First-principles data

Co1 Ta2 W1 (space group R3̄m); PET-OMat-S (machine-learned potential); frequency of the lowest Γ-point optical mode (negative values denote imaginary frequencies): -54.04 cm⁻¹
AsCl3 (space group R-3); MACE-MPA-0+D3(BJ) (machine-learned potential); frequency of the lowest Γ-point optical mode (negative values denote imaginary frequencies): 31.57 cm⁻¹
Au2 Pd3 Sr1 (space group P6/mmm); PET-OMat-S (machine-learned potential); frequency of the lowest Γ-point optical mode (negative values denote imaginary frequencies): 39.13 cm⁻¹
C₂₈H₂₀F₄N₆ (space group P2₁/m); optPBE-vdW (remark: doubtful: the cell isn't fully relaxed); frequency of the lowest Γ-point optical mode (negative values denote imaginary frequencies): 20.62 cm⁻¹
Nb8 Ta1 (space group I4/mmm); MACE-MPA-0 (machine-learned potential); frequency of the lowest Γ-point optical mode (negative values denote imaginary frequencies): 88.40 cm⁻¹
Lu (space group P63/mmc), -1.5% uniaxial strain along [11-20]; SevenNet-l3i5 (machine-learned potential); frequency of the lowest Γ-point optical mode (negative values denote imaginary frequencies): 54.11 cm⁻¹
Ca2 Mo1 O5 (space group C2); SevenNet-0 (machine-learned potential); frequency of the lowest Γ-point optical mode (negative values denote imaginary frequencies): 149.0 cm⁻¹
Ba2 Cd4 In1 Si3 (space group P4̄m2); HSE06 hybrid DFT; frequency of the lowest Γ-point optical mode (negative values denote imaginary frequencies): 14.88 cm⁻¹